formula	symmetry	case	theory	remark	result
Gd3AlO6	Cmc21, no. 36	-	DFT-r2SCAN	the magnetic order is undecided	net spin moment 0.00 μB per atom
Ti3Cd3O	Fd-3m, no. 227	-	r2SCAN+rVV10	-	shear modulus G 51 GPa; Young's modulus E 135 GPa
RbYS2	R-3m	P on S's site	r2SCAN+rVV10, against HSE06's band edges	-	trap depth of the deepest defect level, relative to the nearest band edge 1.36 eV; donor energy level below the bottom of the conduction band 2.48 eV; acceptor ionization energy 1.36 eV
Cu8Ge3	C2/m, no. 12	-	r2SCAN+rVV10	-	shear modulus G 43 GPa; Young's modulus E 118 GPa